Calculated properties

PET-OMat-S+D3(BJ) (machine-learned potential) gives trigonal aluminum indium nitride (AlInN2) (P3m1, No. 156) a Voigt–Reuss–Hill shear modulus of 80.22 GPa, a polycrystalline Young's modulus (Hill) of 205.4 GPa, an elastic modulus C11 of 262.2 GPa, an elastic modulus C12 of 102.0 GPa, an elastic modulus C13 of 87.46 GPa and an elastic modulus C33 of 329.7 GPa.
SevenNet-0 (machine-learned potential) predicts that RuNi3Ti3Al (R3m) has a Voigt–Reuss–Hill shear modulus of 29.99 GPa, a polycrystalline Young's modulus (Hill) of 84.35 GPa, an elastic modulus C11 of 228.2 GPa, an elastic modulus C12 of 152.9 GPa, an elastic modulus C13 of 96.46 GPa and an elastic modulus C33 of 212.1 GPa.
PET-OMAD-S+D3(BJ) (machine-learned potential) predicts that rhombohedral rubidium cadmium arsenide (Rb4CdAs2) (R-3m, No. 166) (lattice parameters set to K4CdAs2 values) has a Voigt–Reuss–Hill shear modulus of 6.62 GPa, a polycrystalline Young's modulus (Hill) of 18.30 GPa, an elastic modulus C11 of 37.06 GPa, an elastic modulus C12 of 21.12 GPa, an elastic modulus C13 of 18.45 GPa and an elastic modulus C33 of 44.77 GPa.
MACE-MPA-0 (machine-learned potential) predicts that trigonal Al3Ga3N4As2 (P3m1, No. 156) has a Voigt–Reuss–Hill shear modulus of 49.28 GPa, a polycrystalline Young's modulus (Hill) of 129.4 GPa, an elastic modulus C11 of 173.8 GPa, an elastic modulus C12 of 75.50 GPa, an elastic modulus C13 of 82.96 GPa and an elastic modulus C33 of 217.8 GPa.
PET-OMat-S (machine-learned potential) gives monoclinic strontium yttrium indium telluride (Sr2YInTe4) (P2/m, No. 10) a Voigt–Reuss–Hill shear modulus of 19.91 GPa, a polycrystalline Young's modulus (Hill) of 49.37 GPa, a ν_VRH of 0.240, a longitudinal sound speed in the polycrystalline material of 3.355 km s⁻¹, a shear sound speed (polycrystalline) of 1.962 km s⁻¹ and a θ_D^el of 196.7 K.
SevenNet-l3i5 (machine-learned potential) predicts that Mn3AlB4 (Pmmm) (remark: doubtful: it relaxed to a cell whose proportions differ from the given one's by over 8%) has a Voigt–Reuss–Hill shear modulus of 89.37 GPa, a polycrystalline Young's modulus (Hill) of 236.9 GPa, a ν_VRH of 0.325, a longitudinal sound speed in the polycrystalline material of 7.795 km s⁻¹, a shear sound speed (polycrystalline) of 3.968 km s⁻¹ and a θ_D^el of 646.3 K.
MACE-MPA-0 (machine-learned potential) gives monoclinic Ni5Sn intermetallic (C2/m, No. 12) a Voigt–Reuss–Hill shear modulus of 67.33 GPa, a polycrystalline Young's modulus (Hill) of 178.7 GPa, a ν_VRH of 0.327, a longitudinal sound speed in the polycrystalline material of 5.302 km s⁻¹, a shear sound speed (polycrystalline) of 2.687 km s⁻¹ and a θ_D^el of 389.2 K.
PET-OMAD-S (machine-learned potential) gives hexagonal SnTi4C2Se (P-6m2, No. 187) a Voigt–Reuss–Hill shear modulus of 99.76 GPa, a polycrystalline Young's modulus (Hill) of 243.9 GPa, an elastic modulus C11 of 272.3 GPa, an elastic modulus C12 of 85.87 GPa, an elastic modulus C13 of 82.95 GPa and an elastic modulus C33 of 268.8 GPa.
MACE-MPA-0 (machine-learned potential) gives hexagonal Sc3Pd2GaSn3 intermetallic (P-6, No. 174) a Voigt–Reuss–Hill shear modulus of 35.92 GPa, a polycrystalline Young's modulus (Hill) of 94.88 GPa, an elastic modulus C11 of 137.7 GPa, an elastic modulus C12 of 62.85 GPa, an elastic modulus C13 of 71.81 GPa and an elastic modulus C33 of 109.3 GPa.
MACE-MPA-0 (machine-learned potential) predicts that monoclinic Y6CAs2S3 (C2/m, No. 12) has a Voigt–Reuss–Hill shear modulus of 54.89 GPa, a polycrystalline Young's modulus (Hill) of 133.6 GPa, a ν_VRH of 0.217, a longitudinal sound speed in the polycrystalline material of 5.508 km s⁻¹, a shear sound speed (polycrystalline) of 3.312 km s⁻¹ and a θ_D^el of 389.9 K.
PET-OMat-S (machine-learned potential) gives tetragonal Na2SiMoN4 (I-4, No. 82) a Voigt–Reuss–Hill shear modulus of 49.49 GPa, a polycrystalline Young's modulus (Hill) of 123.4 GPa, an elastic modulus C11 of 149.5 GPa, an elastic modulus C12 of 30.49 GPa, an elastic modulus C13 of 62.44 GPa and an elastic modulus C33 of 120.7 GPa.
MACE-MPA-0 (machine-learned potential) predicts that tetragonal FeCuBa2O3S (P4/nmm, No. 129) has a Voigt–Reuss–Hill shear modulus of 40.85 GPa, a polycrystalline Young's modulus (Hill) of 105.4 GPa, an elastic modulus C11 of 129.9 GPa, an elastic modulus C12 of 73.16 GPa, an elastic modulus C13 of 55.23 GPa and an elastic modulus C33 of 126.7 GPa.
rVV10 predicts that orthorhombic oxygen (Cmcm, No. 63) (starting from the Cmcm structure) has a Voigt–Reuss–Hill shear modulus of 6.63 GPa, a polycrystalline Young's modulus (Hill) of 17.64 GPa and a ν_VRH of 0.330.
MACE-MPA-0 (machine-learned potential) gives hexagonal vanadium gallium boride (V2GaB) (P63/mmc, No. 194) (lattice parameters set to V2GaC values) a Voigt–Reuss–Hill shear modulus of 80.67 GPa, a polycrystalline Young's modulus (Hill) of 213.2 GPa, an elastic modulus C11 of 272.5 GPa, an elastic modulus C12 of 145.5 GPa, an elastic modulus C13 of 172.7 GPa and an elastic modulus C33 of 269.7 GPa.
r²SCAN gives MnPt7 (R-3m) a Voigt–Reuss–Hill shear modulus of 75.04 GPa, a polycrystalline Young's modulus (Hill) of 204.6 GPa, an elastic modulus C11 of 360.5 GPa, an elastic modulus C12 of 203.3 GPa, an elastic modulus C13 of 189.4 GPa and an elastic modulus C33 of 362.8 GPa.
r2SCAN+rVV10 gives trigonal SiSb4Se7 (P-3m1, No. 164) a Voigt–Reuss–Hill shear modulus of 24.84 GPa, a polycrystalline Young's modulus (Hill) of 61.24 GPa, an elastic modulus C11 of 96.91 GPa, an elastic modulus C12 of 25.30 GPa and an elastic modulus C13 of 20.98 GPa.